First-principles data

LiBaBO3 (P213)
functional: DFT-r2SCAN
magnetic moment per atom: 0.00 Bohr magnetons per atom

ZrGe2Te4 (Cmmm)
functional: r2SCAN+rVV10
magnetic moment per atom: 0.00 Bohr magnetons per atom

Mg6AsP3 (Ia-3)
functional: r2SCAN+rVV10
magnetic moment per atom: 0.00 Bohr magnetons per atom

La2TaVO6 (P21/c)
functional: DFT-r2SCAN
magnetic moment per atom: 0.20 Bohr magnetons per atom

Sc4Ru2ZnGa (P4/mmm)
functional: DFT-r2SCAN
magnetic moment per atom: 0.00 Bohr magnetons per atom

Pd2PtAs (Pnma)
functional: DFT-r2SCAN
magnetic moment per atom: 0.00 Bohr magnetons per atom

Pd3La2Na (Cmcm)
functional: DFT-r2SCAN
magnetic moment per atom: 0.00 Bohr magnetons per atom

Nb29Se6S4 (C2/m)
functional: DFT-r2SCAN
magnetic moment per atom: 0.00 Bohr magnetons per atom

K6Li4Ba5Mg5H30 (I-4)
functional: DFT-r2SCAN
magnetic moment per atom: 0.00 Bohr magnetons per atom

Y2Sr2As3 (R-3m)
functional: optB86b-vdW
magnetic moment per atom: 0.00 Bohr magnetons per atom

KTi4O6 (P21/m)
functional: DFT-r2SCAN
magnetic moment per atom: 0.00 Bohr magnetons per atom

Mo4Cr4Tc4Si23 (P1)
functional: DFT-r2SCAN
magnetic moment per atom: 0.00 Bohr magnetons per atom

GaMgF5 (C2/c)
functional: DFT-r2SCAN
magnetic moment per atom: 0.00 Bohr magnetons per atom

TiAu (Cmcm)
functional: DFT-r2SCAN
magnetic moment per atom: 0.00 Bohr magnetons per atom

Mg2Ba8Li6NF23 (I4/mmm)
functional: DFT-r2SCAN
magnetic moment per atom: 0.00 Bohr magnetons per atom

NiTiP2O8 (P21/m)
functional: r2SCAN+U
magnetic moment per atom: 0.00 Bohr magnetons per atom

NaCsTeOF6 (Cmc21)
functional: DFT-r2SCAN
magnetic moment per atom: 0.00 Bohr magnetons per atom

AlNb4C2 (P63/mmc)
functional: DFT-r2SCAN
magnetic moment per atom: 0.00 Bohr magnetons per atom

TaGe2 (P6222)
functional: DFT-HSE06
magnetic moment per atom: 0.00 Bohr magnetons per atom

NbV4O4 (C2/m)
functional: DFT-r2SCAN
magnetic moment per atom: 0.00 Bohr magnetons per atom

Ge4As2Te7 (R3m)
functional: rev-vdW-DF2
magnetic moment per atom: 0.00 Bohr magnetons per atom

WTe2 (P-62c)
functional: r2SCAN+D4
magnetic moment per atom: 0.00 Bohr magnetons per atom

Sr2Li2IF5 (P4/nmm)
functional: DFT-r2SCAN
magnetic moment per atom: 0.00 Bohr magnetons per atom

In9KAs8Te2 (I-4m2)
functional: r2SCAN+rVV10
magnetic moment per atom: 0.00 Bohr magnetons per atom

BiCoO4 (P2/c)
functional: r2SCAN+U
magnetic moment per atom: 0.00 Bohr magnetons per atom

Al2Ga2Ge3SiSe4 (R3m)
functional: r2SCAN+rVV10
magnetic moment per atom: 0.00 Bohr magnetons per atom

Al6ZnOs4Si (P21)
functional: DFT-r2SCAN
magnetic moment per atom: 0.00 Bohr magnetons per atom

ZrBaO3 (I4/mcm)
functional: DFT-r2SCAN
magnetic moment per atom: 0.00 Bohr magnetons per atom

Pd3Li2B (P4332)
functional: DFT-r2SCAN
magnetic moment per atom: 0.00 Bohr magnetons per atom

CaSrKNF2 (P3m1)
functional: DFT-r2SCAN
magnetic moment per atom: 0.00 Bohr magnetons per atom

MgK2S2 (Ibam)
functional: r2SCAN+rVV10
magnetic moment per atom: 0.00 Bohr magnetons per atom

GaBe2CuTe4 (I-42m)
functional: HSE06+D3
magnetic moment per atom: 0.00 Bohr magnetons per atom